Simulation summary

With r2SCAN+rVV10, we obtain for a Si atom (in SiH3; bonded to 3 H, and to N of the surface) of reacted SiH3Cl (split into SiH3 (on N and Ti) and Cl (on Ti)) on bare (100) face of TiN (coverage 0.86 per nm²) (remark: other products may be lower) a d_min(Si–H) of 1.49 Å, a maximum Si–H bond length of 1.57 Å, a length of the Si-N bond to the substrate of 1.74 Å and a Δz above the uppermost heavy atom of the adsorbate-free surface of 1.9 Å.